DFT-PBE run on Ni3Sn3Sb (space group Cm, #8) finished: minimum first-shell coordination distance d_min of Sn = 2.553 angstrom, largest Sn–ligand distance in the first coordination shell = 3.008 angstrom
DFT-r2SCAN run on LAO (space group P3m1, #156) (remark: doubtful: it includes the strain energy of another functional's geometry) finished: ΔE_f = -2.95 eV per atom [lab value: LaAlO3 (R-3c): formation enthalpy = -3.7185 eV/atom (298 K)]